Q: What does RPBE + harmonic transition-state theory on rescaled rev-vdW-DF2 geometries and vibrations give for outward diffusive transport of N at the mixed Si–Ti termination of TiSi(210) (axes b < c < a, the most weakly bound atom of an adsorbed layer of 10.3 N atoms/nm² (10 per cell), with the others left on the surface, from its most stable site up to 2.15 Å deep to that on the surface) (remark: not checked against measurements; the layer reconstructs the surface, and other reconstructions may be lower)?
A: The decadic logarithm of the 200 °C rate coefficient in s⁻¹ is -5.7, the decadic logarithm of the 300 °C rate coefficient in s⁻¹ is -2.4 and the decadic logarithm of the 400 °C rate coefficient in s⁻¹ is -0.1.

Q: What does r2SCAN + one-dimensional multiphonon theory with HSE06 coupling give for a substitutional Cu impurity at the Y site (CuY) in C-type Y2O3 (Y site with O coordination number 6 and average bond distance 2.28 Å, supercell moment 1 μB for charge +1, 2 μB for charge 0, metastable atomic arrangement for charge +1) (remark: may be a broken-symmetry spin state; the host also self-traps holes; from an extrapolated curve; such values missed their lab check badly, and real capture can be far faster)?
A: The hole capture cross section by direct multiphonon emission at 300 K for the defect in charge state 0 is 6.1e-17 cm².

Task: estimate the r2SCAN+rVV10//rev-vdW-DF2 result for CH3CH2CH2CH3/Rh(100) (remark: the same calculation in rev-vdW-DF2 missed its lab check).
Answer: ΔE_ads (negative for stable adsorption) -0.74 eV and E_f (vs. CH4(g), H2(g)) 1.48 eV

Q: What does PBEsol + non-self-consistent spin-orbit coupling on rescaled r2SCAN geometries give for a free-standing 1.17 nm thick (10-10) film of Pd2Al3 (P-3m1) (10 atomic layers, both faces Al-terminated)?
A: The density of states at the Fermi level is 0.250 states/(eV atom).